Calculated properties

pristine NiAl(110), surface Al atom (bonded to 6 Ni and 2 Al, and to N of the adsorbate; 0.4 Å above the adsorbate-free surface's top heavy atom) beside intact adsorbed Sn(NMe2)4, surface coverage 1.08 nm⁻² by r²SCAN+rVV10 (remark: partly dissociated, with a bond stretched by over 18%) -> shortest bond length Al-Ni 2.49 Å, longest bond length Al-Ni 2.82 Å, shortest bond length Al-Al 2.86 Å, longest bond length Al-Al 2.98 Å, bond length Al-N (to the adsorbate) 1.98 Å